monoclinic RbBe₂F₅ (C2) by PET-MAD-S 1.6+D3(BJ) (machine-learned potential) -> VRH shear modulus G 16.92 GPa, Young's modulus (Voigt–Reuss–Hill average) 41.09 GPa, ν_VRH 0.214, longitudinal sound speed in the polycrystalline material 3.911 km/s, polycrystalline transverse sound velocity 2.359 km/s, ΘD (elastic) 325.7 K
tetragonal CaRuO₄ (I4₁/a), (001)-plane biaxial strain: -0.5% by HSE06 -> lattice constant a 5.179 Å, c lattice constant 11.63 Å, volumetric mass density 4.369 g/cm³, average nearest-neighbour interatomic distance 1.873 Å, shortest O nearest-neighbour distance 1.759 Å, maximum first-shell O–neighbour separation r_max 1.759 Å